{"formula": "Lu₂Sc₂N₂O₃", "sg": "Cm, #8", "xc": "GGA-PBEsol", "bulk modulus [GPa]": 141}